Computed values

r²SCAN + SOC predicts that CB electrons in K2NiF4-type Ba2ZrO4 has a thermopower S with 1e+18 carriers/cm³ at 900 K of -626 uV/K, a thermopower S with 1e+19 carriers/cm³ at 900 K of -427 uV/K, a thermopower S with 1e+20 carriers/cm³ at 900 K of -231 uV/K and a thermopower S with 1e+21 carriers/cm³ at 900 K of -82 uV/K.